Simulation summary

Within ωB97M-V/SMD//B3LYP-D4, the intermediate in the aqueous cleavage of the Ga-N bond of [Ga(OH)3-NH2]⁻ (a cluster model of GaN in an alkali) by F⁻ (3 further explicit waters, etchant at 1 mol/L, a path on which the metal first binds the new group; at this point: with the bond whole and a new group other than water on the metal) (remark: continuum solvation is poor at so high a charge) is found to have a Ga-N Wiberg bond order (bond to the leaving group) of 0.38, an intrinsic atomic orbital charge on the central Ga of 1.29 e, an intrinsic atomic orbital charge on the leaving N of -0.79 e and a Ga-F Wiberg bond order (new bond) of 0.43.
the third transition state (TS3) on the pathway in which HF₂⁻ attacks Ga(OH)₂(H₂O)-NHGa(OH)₂(H₂O) (a cluster representing GaN) in water and cleaves its Ga–N bond (3 further explicit waters, etchant at 1 mol/L, a path on which the metal first binds the new group; at this point: Ga-N breaks) was studied in ωB97M-V/SMD//B3LYP-D4, where its Ga-N Wiberg bond order (bond to the leaving group) equals 0.11, its intrinsic atomic orbital charge on the central Ga equals 1.43 e and its intrinsic atomic orbital charge on the leaving N equals -0.99 e.
Within ωB97M-V/SMD//B3LYP-D4, the first transition state in the aqueous cleavage of the Ga-N bond of Ga(OH)2(H2O)-NH2 (a cluster model of GaN) by HF (3 further explicit waters, etchant at 1 mol/L, a path on which the metal first binds the new group; at this point: Ga-F forms and 3 H transfers) is found to have a Ga-N Wiberg bond order (bond to the leaving group) of 0.42, an intrinsic atomic orbital charge on the central Ga of 1.32 e, an intrinsic atomic orbital charge on the leaving N of -0.78 e and a Ga-F Wiberg bond order (forming bond) of 0.21.
Within ωB97M-V/SMD//B3LYP-D4, the first transition state in the aqueous cleavage of the Ga-N bond of [Ga(OH)3-NH2]⁻ (a cluster model of GaN in an alkali) by HF2⁻ (3 further explicit waters, etchant at 1 mol/L, a path on which the metal first binds the new group; at this point: Ga-F forms) (remark: continuum solvation is poor at so high a charge) is found to have a Ga-N Wiberg bond order (bond to the leaving group) of 0.47, an intrinsic atomic orbital charge on the central Ga of 1.32 e, an intrinsic atomic orbital charge on the leaving N of -0.80 e and a Ga-F Wiberg bond order (forming bond) of 0.12.